Pt5SnSi in P4/mmm was studied in r2SCAN+rVV10, where its shear modulus equals 82 GPa and its Young's modulus E equals 221 GPa.
Within r2SCAN+rVV10, P4O7Se in P-1 is found to have a shear modulus of 8 GPa and a Young's modulus E of 19 GPa.
Within r2SCAN meta-GGA, Mg7In5 in C2/m is found to have a shear modulus of 11 GPa and a Young's modulus E of 32 GPa.
LiIr2Si in Fm-3m was studied in r2SCAN meta-GGA, where its shear modulus equals 141 GPa and its Young's modulus E equals 357 GPa.
La6OsO12 in R-3 was studied in r2SCAN meta-GGA, where its shear modulus equals 52 GPa and its Young's modulus E equals 138 GPa.
CaGaAs in Pnma was studied in r2SCAN meta-GGA, where its shear modulus equals 29.3 GPa and its Young's modulus E equals 74 GPa.
Within r2SCAN meta-GGA, wurtzite BeO in P63mc is found to have a shear modulus of 167 GPa and a Young's modulus E of 402 GPa. In experiments on BeO (P63mc), the shear modulus is 159 GPa (298 K, polycrystal average from single-crystal values) and the Young's modulus is 380 GPa (hexagonal).
Within r2SCAN meta-GGA, ScFe4Al8 in I4/mmm is found to have a shear modulus of 90 GPa and a Young's modulus E of 218 GPa.
Within r2SCAN meta-GGA, Zr4TiN5 in I4/m is found to have a shear modulus of 159 GPa and a Young's modulus E of 396 GPa.
TiCo7 in Fm-3m was studied in r2SCAN meta-GGA, where its shear modulus equals 101 GPa and its Young's modulus E equals 257 GPa.
Gd2ZrO5 in Cmcm was studied in r2SCAN meta-GGA, where its shear modulus equals 44 GPa and its Young's modulus E equals 120 GPa.
Within r2SCAN+U, YFeW2O8 in P-1 is found to have a shear modulus of 52 GPa and a Young's modulus E of 138 GPa.